DFT-HSE06 gives Ta2Co3Cu [R-3m] a lowest optical phonon frequency at Γ (imaginary shown as negative) of -52.22 cm⁻¹.

PET-OMAD-S+D3(BJ) (machine-learned potential) gives HI [Cmc21] (at 1 GPa) a lowest optical phonon frequency at Γ (imaginary shown as negative) of 43.33 cm⁻¹.

r2SCAN+D3(BJ)-ATM gives BaCaS2 [P63/mmc] a lowest optical phonon frequency at Γ (imaginary shown as negative) of 61.85 cm⁻¹, a mean clamped-ion dielectric constant of 4.653, a direction-averaged n(0) of 2.157 and a Δn (ne − no) of 0.079.

PET-OMat-S (machine-learned potential) predicts that NbWSiC3 [P3m1] (+1.6% (10-10) biaxial strain) has a lowest optical phonon frequency at Γ (imaginary shown as negative) of 65.88 cm⁻¹.

DFT-r2SCAN gives Ti6Nb4CoPd [I4/mmm] (+1% (110) biaxial strain) a lowest optical phonon frequency at Γ (imaginary shown as negative) of -58.10 cm⁻¹.

r2SCAN+D3(BJ) predicts that AgAuCl4 [C2/c] (+2% biaxial strain in the (001) plane, other dimensions held) has a lowest optical phonon frequency at Γ (imaginary shown as negative) of 23.90 cm⁻¹.

DFT-HSE06 predicts that MoCo2Au2 [P-3m1] has a lowest optical phonon frequency at Γ (imaginary shown as negative) of 31.19 cm⁻¹.

DFT-r2SCAN predicts that K3Au3P2 [R-3m] has a lowest optical phonon frequency at Γ (imaginary shown as negative) of 43.11 cm⁻¹, a mean clamped-ion dielectric constant of 7.342 and a direction-averaged n(0) of 2.710.

DFT-r2SCAN predicts that CsScO2 [P63/mmc] (constrained to the CsLuO2 lattice) has a lowest optical phonon frequency at Γ (imaginary shown as negative) of 30.94 cm⁻¹.

DFT-HSE06 predicts that Ca3Be2Cu2As4 [P-3m1] has a lowest optical phonon frequency at Γ (imaginary shown as negative) of 56.33 cm⁻¹.

EAM (force field) predicts that TiMo2Co [Imm2] has a lowest optical phonon frequency at Γ (imaginary shown as negative) of 110.9 cm⁻¹.

PET-OMat-S (machine-learned potential) predicts that scheelite-type BaWO4 [I41/a] has a lowest optical phonon frequency at Γ (imaginary shown as negative) of 59.16 cm⁻¹.